Crystal	System	Functional	Remark	Core-level N 1s binding-energy shift (relative to N bonded to 3 C in gaseous IMe) [eV]
α-cristobalite SiO2 (101) with silanol number αOH = 4.9 nm⁻² (single silanols)	N atom (in C5H9N2, which has no bond to the surface; bonded to 3 C; one of 2 alike) of reacted 1,3-dimethylimidazol-2-ylidene (turned into C5H9N2 (with H from the slab, with no bond to the surface)), coverage 0.61 per nm²	HSE06 ΔSCF on r2SCAN+rVV10 geometries	not checked against measurements; other products may be lower	1.95